Computed values

clean (0001) surface of ruthenium, surface Ru atom (bonded to 9 Ru, and to C and Hf of the adsorbate; 0.1 Å above the adsorbate-free surface's top heavy atom; one of 2 alike) beside intact adsorbed Hf(MeCp)2Me(OMe), at a coverage of 0.63/nm²; r2SCAN ΔSCF on r2SCAN+rVV10 geometries (remark: its lab check passed, but had no case like this; partly dissociated, with a bond stretched by over 18%; at best metastable, as a reacted form is lower); binding energy of the Ru 3d5/2 photoemission line (zero at the Fermi level, calibrated using one measured line): 279.75 eV; Ru 3d5/2 CLS relative to the substrate component: -0.25 eV; Ru 3d5/2 initial-state shift vs. the substrate line: -0.30 eV; final-state (screening) contribution to the Ru 3d5/2 binding energy shift from the substrate line: 0.05 eV
surface-hydroxylated m-HfO2(-111) (2.3 OH_t and 2.3 OH_br per nm²), Ru atom (in C8H10O2Ru; bonded to 6 C, and to O of the surface) of the adsorbed product of the step Ru(dmbd)(CO)3 → Ru(dmbd)(CO)2* + CO (dmbd = 2,3-dimethylbutadiene), at a coverage of 0.76/nm²; HSE06 ΔSCF on r2SCAN+rVV10 geometries (remark: its lab check passed, but had no case like this; its calibration, in a metal, may not carry over; the product may have lower forms; less sure for a transition metal in a compound); binding energy Eb of the ruthenium 3d5/2 level with respect to the vacuum level of the surface without adsorbates (calibrated to one measured line): 286.23 eV